Computed values

r2SCAN+rVV10 shifted to the HSE06 gap predicts that DyCl3 in Cmcm has a na(589 nm) of 2.00, an index of refraction along b at a wavelength of 589 nm of 1.90 and a real part of the refractive index for E ∥ c at 589 nm of 1.96.
r2SCAN+U shifted to the HSE06 gap predicts that PbMnCr2O8 in C2/m has a refractive index at 589 nm at 27° to the c axis of 2.46, a n (λ = 589 nm, E at 29° to a) of 2.65 and an index of refraction along b at a wavelength of 589 nm of 2.67.